Compound  Space group  Functional  Result
Bi4MgO8  P1, no. 1  r²SCAN  electron DOS mass mde 2.0 m_0; effective density of states in the conduction band at 300 K 6.9e+19 cm^-3; CB1–CB2 separation 1.55 eV; mh 1.1 m_0; effective hole mass for density of states calculations 2.8 m_0; effective density of states in the valence band at 300 K 1.2e+20 cm^-3
KPb2PuBr8  P2/m  r²SCAN+rVV10  electron DOS mass mde 6.2 m_0; effective density of states in the conduction band at 300 K 3.8e+20 cm^-3; gap to the next-higher conduction band in the same spin channel 0.04 eV; separation between the spin-up and spin-down conduction band minima 1.36 eV; effective hole mass for density of states calculations 19 m_0; effective density of states in the valence band at 300 K 2.1e+21 cm^-3